Simulation summary

ωB97X-D3(BJ) predicts that the gas-phase adduct of WOF₄ with PH₃ preceding protonolysis to WO(PH₂)F₃ and HF (singlet state) has a H-F distance (bond that the reaction forms) of 3.28 Å and a H-F Mayer bond order (bond that the reaction forms) of 0.00.

ωB97X-D3(BJ) predicts that the addition channel of the gas-phase MoO₂Br₂ + HF reaction leading to MoO(OH)Br₂F has a H-F distance (broken bond, in the product) of 4.17 Å, a H-F Mayer bond order (broken bond, in the product) of 0.00, a Mo-F distance (new bond in the product) of 1.85 Å, a Mo-F Mayer bond order (new bond in the product) of 0.90, a H-O distance (new bond in the product) of 0.97 Å and a H-O Mayer bond order (new bond in the product) of 0.93.

ωB97X-D3(BJ) predicts that the saddle point of the gas-phase RuF₅ + HN(CH₃)₂ → Ru(N(CH₃)₂)F₄ + HF protolysis step (reaction path with spin multiplicity 2) (remark: spin-contaminated) has a H-F distance (forming bond) of 1.07 Å and a H-F Mayer bond order (forming bond) of 0.64.

ωB97X-D3(BJ) predicts that the gas-phase protonolysis TS for TiF₄ + CH₃SH → Ti(CH₃S)F₃ + HF (on the singlet surface) has a H-F distance (forming bond) of 1.15 Å and a H-F Mayer bond order (forming bond) of 0.45.

ωB97X-D3(BJ) predicts that the entrance-channel complex of the protolysis RuF₅(g) + (CH₃)₂NNH₂(g) → Ru(CH₃N(CH₃)NH)F₄(g) + HF(g) (quartet state) (remark: spin-contaminated) has a H-F distance (bond that the reaction forms) of 1.63 Å and a H-F Mayer bond order (bond that the reaction forms) of 0.13.

ωB97X-D3(BJ) gives the entrance-channel complex of the protolysis InF₃(g) + CH₃C(O)OH(g) → In(CH₃C(O)O)F₂(g) + HF(g) (singlet state) a H-F distance (bond that the reaction forms) of 1.47 Å and a H-F Mayer bond order (bond that the reaction forms) of 0.19.

ωB97X-D3(BJ) predicts that the gas-phase reaction RhF₆ + CH₃SH → Rh(CH₃S)F₅ + HF has a H-F distance (new bond in the second product) of 0.93 Å and a H-F Mayer bond order (new bond in the second product) of 0.97.